Ga dangling bond (backed by three As) with added F near the interface of Al2O3 on In0.5Ga0.5As(110), 0.8 Å into the In0.5Ga0.5As from interface 2, lower (110) face of In0.5Ga0.5As against Al2O3; DFT-r2SCAN (remark: one site in one model; shallow levels aren't counted; a lower structure may be missing; a nearby site is lower; a lower state of another sort isn't counted); charge state with the lowest formation energy at every Fermi level in the In0.5Ga0.5As gap: 0.00 e